Formula; Symmetry; System; observed; Theory; Remark; Result
MgRh4Ge6; I-42m; N_i^{0} center, 33-atom cell; -; DFT-r2SCAN; -; largest shift of a host atom 0.265 Å
(0001)-oriented Rh2In3 surface; P-3m1; 5.5 Å film; -; PBEsol+DMFT; -; "largest lasting moment of a d shell in the paramagnet 0.029 μB; largest instantaneous moment of a d shell 1.125 μB; mass enhancement of the quasiparticles 1.038"
IrSn4; P4/nbm; -; -; DFT-PBEsol; -; density of states within about 0.4 eV of the Fermi level 0.358 states/eV per atom
wolframite-type ScTaO4; P2/c; Hf substituting for Ta, 1 in 4; -; SCAN; doubtful: it includes the strain energy of another functional's geometry; substitution energy 1.0 eV
AlPSe3; C2/m; V_Se^{0} center (next to 2 Al and 1 P), 30-atom cell, from the pure elements; -; DFT (LDA); doubtful: it includes the strain energy of another functional's geometry; defect formation energy 1.8 eV
SrHfO3; R-3c; Hf_Sr^{0} center, 40-atom cell; -; DFT-r2SCAN; -; "mean outward shift of the defect site's first shell of neighbours -0.450 Å; largest shift of a host atom 0.450 Å"
TaNbAsP; Cm; -; -; DFT (LDA); -; density of states within about 0.4 eV of the Fermi level 0.237 states/eV per atom
Hf3Zr3NbN8; R-3m; -; -; DFT-PBEsol; -; density of states within about 0.4 eV of the Fermi level 0.308 states/eV per atom
Ca2Cu3ZnGa4; P-4m2; Sn_Ga center (site 3 of 3), 1 in 16; -; r²SCAN+SOC; doubtful: the cells may differ in a second way, such as a distortion that only some of them made, so their differences needn't come from the stated change; density of states within about 0.4 eV of the Fermi level 0.381 states/eV per atom
HfVO4; P2/c; -; -; r²SCAN+D3(BJ)-ATM; doubtful: it includes the strain energy of another functional's geometry; energy of formation -3.2 eV per atom
ordered Zn0.375Cd0.625S; Cm; -; -; DFT-HSE06; -; computed band gap 2.5 eV
Cd7ZnSe5Te3; P3m1; V_Cd^{0} center (site 5 of 7), 48-atom cell; -; DFT-HSE06; -; "computed gap between filled and empty levels 0.000 eV; largest spin moment on one atom 0.092 μB"
(100)-oriented ordered HgS0.4Te0.6 surface; I-4m2; 6.7 Å film; -; rMS-RPBEl; doubtful: the cell's symmetry or starting geometry may have kept it from a lower structure; electron affinity 4.5 eV
NbMo2Se6; -; neutral Se vacancy (next to 1 Mo and 2 Nb) in a sheet, 27-atom cell, from the pure elements; -; PET-OMat-S (machine-learned potential); -; defect formation energy 2.8 eV
kesterite-type Cu2ZnGeTe4; -; Na_Cu center (site 2 of 2), 1 in 8; -; DFT-HSE06; -; computed gap between filled and empty levels 0.835 eV
CaCuPtO4; Imma; -; -; DFT-PBEsol; -; "largest spin moment on one atom 0.536 μB; median energy of the optical transitions 4.855 eV"
(010)-oriented P4N6O surface; Pnnm; 3.4 Å film; -; DFT-r2SCAN; -; electron affinity 4.8 eV
(0001)-oriented alpha-Ga2O3 surface; -; 6.7 Å film; -; PBEsol+D3; doubtful: it includes the strain energy of another functional's geometry; surface energy 1.6 J/m²
WFeCo2; P4/mmm; Ru_Fe center, 1 in 8; -; DFT-r2SCAN; -; density of states within about 0.4 eV of the Fermi level 0.761 states/eV per atom
Nb3TiC2Ge2; P3m1; Ti_i^{0} center, 32-atom cell, from the pure elements; -; r²SCAN+SOC; doubtful: it includes the strain energy of another functional's geometry; defect formation energy 1.7 eV
Ba3PdSn3; P-1; V_Pd^{0} center, 28-atom cell; -; optB88-vdW; -; density of states within about 0.4 eV of the Fermi level 0.600 states/eV per atom
PuZn2; Fd-3m; -; a = 7.76 Å (Cu2Mg type, Pu-rich limit); DFT-PBEsol; -; lattice constant a 7.536 Å
(100)-oriented LaIrRhAs2 surface; P4/nmm; 6.5 Å film; -; rev-vdW-DF2; doubtful: it includes the strain energy of another functional's geometry; surface energy 1.3 J/m²
Ga4VO8; C2/m; Si_Ga center (4-fold site), 1 in 8; -; DFT-HSE06; doubtful: it includes the strain energy of another functional's geometry; substitution energy -2.2 eV